[RPBE//rev-vdW-DF2] Ti(N(CH3)2)2Cl2 + Al(CH3)2Cl → Ti(N(CH3)2)2Cl + Al(CH3)2Cl2 (all species adsorbed on γ-TiAl(110), Al termination) (remark: may include the slab's own magnetism; close to its periodic image, so may depend on the cell's size; further bonds break past the saddle): activation barrier from the separately adsorbed reactants = 1.06 eV
[r²SCAN] N_O in low-density a-InGaZnO4 (5.24 g/cm³), at an O site originally bonded to Ga at 1.86 Å, Ga at 1.88 Å, Zn at 2.04 Å (remark: a learned potential made the glass; not checked against measurements, and a related check on crystals missed; the RPA puts such levels lower in energy; one site in one model): transition level below conduction band (+1/-1) = 0.76 eV
[r²SCAN+rVV10] anatase TiO2 with 1 La for Ti and 1 Ta for Ti in 8 formula units, lowest arrangement found, stress-free, space group P1 (remark: not checked against measurements): mean bond length of Ti = 1.938 Å, effective coordination number of Ti = 5.6, mean bond length of La = 2.351 Å, effective coordination number of La = 5.7, mean bond length of Ta = 1.971 Å, effective coordination number of Ta = 5.9
[HSE] gallium phosphide, H_i defect, charge 0, spin 1/2, about C3v symmetry, nucleus: P with 4 Ga at 2.36 to 2.37 Å, 2.37 Å from the atom with the most spin, mean of 3 alike (remark: this charge is never the stable one; the isotropic part lacks core polarization): isotropic ³¹P hyperfine coupling a = 75.5 MHz, axial ³¹P hyperfine coupling b (A∥ = a + 2b) = 11.4 MHz